Simulation summary

Within r2SCAN, TmOs2Si2 (I4/mmm, tetragonal) is found to have an electrical resistivity at 300 K of 19.6 uOhm cm.

ErNiZnSi2 (P4/nmm, tetragonal) was studied in r2SCAN, where its electrical resistivity at 300 K equals 14.5 uOhm cm.

Within PBEsol, Ti2InC MAX phase is found to have an electrical resistivity at 300 K of 11.3 uOhm cm. In the lab, it shows a resistivity of 20 μΩ cm (300 K).

ZrNbCN (P4/nmm, tetragonal) was studied in r2SCAN, where its electrical resistivity at 300 K equals 35.7 uOhm cm.

Li4B3C5 (P6_3/mmc, hexagonal) was studied in r2SCAN, where its electrical resistivity at 300 K equals 9.4 uOhm cm.

Sc4MgPdAu9 (I4, tetragonal) was studied in r2SCAN, where its electrical resistivity at 300 K equals 18.3 uOhm cm.

Zr2BeBN (R3m, rhombohedral) was studied in PBEsol, where its electrical resistivity at 300 K equals 11.7 uOhm cm.

Within PBEsol, Sc2Au3Ga5 (Cmc21) is found to have an electrical resistivity at 300 K of 34.6 uOhm cm.

YSnSi (Cmcm, orthorhombic) was studied in PBEsol, where its electrical resistivity at 300 K equals 15.5 uOhm cm.

Ni7Be4Zn2Si (P4/mmm, tetragonal) was studied in r2SCAN, where its electrical resistivity at 300 K equals 8.3 uOhm cm.

Within r2SCAN, Ca2Pd6Be (Fm-3m, cubic) is found to have an electrical resistivity at 300 K of 6.9 uOhm cm.

MgAl3 (Pm-3m, cubic) was studied in r2SCAN, where its electrical resistivity at 300 K equals 3.9 uOhm cm.

Sc2TiN2 (P-3m1, trigonal) was studied in r2SCAN, where its electrical resistivity at 300 K equals 26.1 uOhm cm.

DyZnGa (P-6m2, hexagonal) was studied in r2SCAN, where its electrical resistivity at 300 K equals 21.6 uOhm cm.

CaAg5 (P6/mmm, hexagonal) was studied in r2SCAN, where its electrical resistivity at 300 K equals 7.2 uOhm cm.

PtHg (P4/mmm) was studied in r2SCAN, where its electrical resistivity at 300 K equals 4.5 uOhm cm.